Calculated properties

Calculations on Ga substituting for Ti in TiSi2 [P3212] (1 in 9) with rMS-RPBEl yield a DOS within ~0.4 eV of EF of 0.378 states/eV per atom.